{"formula": "HfMnAl", "sg": "Amm2", "xc": "DFT-r2SCAN", "net magnetic moment μ [μB/atom]": 0.34}
{"formula": "Sr₂Fe₂O₅", "sg": "Fmmm", "xc": "r²SCAN+U", "net magnetic moment μ [μB/atom]": 0.00}
{"formula": "Li₃FeIn₂O₆", "sg": "C2/m", "xc": "r²SCAN+U", "net magnetic moment μ [μB/atom]": 0.00}
{"formula": "TaMnIr₂", "sg": "P4/mmm", "xc": "DFT-r2SCAN", "net magnetic moment μ [μB/atom]": 0.00}
{"formula": "CaAgSb", "sg": "Pnma", "xc": "r²SCAN+rVV10", "net magnetic moment μ [μB/atom]": 0.00}
{"formula": "Ca2AsI", "sg": "R-3m", "xc": "r²SCAN+rVV10", "net magnetic moment μ [μB/atom]": 0.00}
{"formula": "Ni₂TiO₄", "sg": "Fd3̄m", "xc": "DFT-r2SCAN", "remark": "the magnetic order is undecided", "net magnetic moment μ [μB/atom]": 0.57}
{"formula": "La₅Ir₂", "sg": "C2/c", "xc": "DFT-r2SCAN", "remark": "the magnetic order is undecided", "net magnetic moment μ [μB/atom]": 0.05}